First-principles data

UCo2Ge2 (I4/mmm) by DFT (r2SCAN) => C11 215 GPa, C12 103 GPa, C13 83.9 GPa, C33 235 GPa, C44 71.9 GPa, C66 79.8 GPa
monoclinic La4AgO7 (C2/m, no. 12) by DFT (r2SCAN) => C44 34.1 GPa, C55 51.5 GPa, C66 82.5 GPa, C15 -11.0 GPa, C25 -12.8 GPa, C35 21.1 GPa
YNi5P2 (Immm) by DFT (r2SCAN) => C11 266 GPa, C12 114 GPa, C13 129 GPa, C22 364 GPa, C23 93.8 GPa, C33 295 GPa
MgZn2-type ScRu2 by DFT (r2SCAN) => C11 287 GPa, C12 181 GPa, C13 163 GPa, C33 267 GPa, C44 48.3 GPa
tetragonal scheelite BiVO4 (I41/a) by DFT (r2SCAN) => C16 -21.7 GPa
tetragonal Zr2Ta2Ru (I4/mmm, no. 139) by DFT (r2SCAN) => C11 253 GPa, C12 108 GPa, C13 123 GPa, C33 248 GPa, C44 61.4 GPa, C66 65.7 GPa
monoclinic Y3Ni2Ga4 (C2/m, no. 12) by DFT (r2SCAN) => C46 -2.0 GPa
orthorhombic SrMn2CrF8 (Cmmm, no. 65) by r2SCAN+U => C11 149 GPa, C12 12.6 GPa, C13 74.4 GPa, C22 125 GPa, C23 39.5 GPa, C33 158 GPa
monoclinic Zn2CoF6 (C2/c, no. 15) by r2SCAN+U => C46 0.1 GPa
rhombohedral Ca2RhSi (R3m, no. 160) by r2SCAN+rVV10 => C11 82.1 GPa, C12 46.2 GPa, C13 15.5 GPa, C33 42.4 GPa, C44 6.2 GPa, C14 3.0 GPa
orthorhombic Zr2NiAl5 (Pbam, no. 55) by DFT (r2SCAN) => C44 94.3 GPa, C55 97.3 GPa, C66 71.5 GPa
NaPr2IrO6 (P21/c) by DFT (r2SCAN) => C11 173 GPa, C12 100 GPa, C13 82.5 GPa, C22 181 GPa, C23 86.5 GPa, C33 214 GPa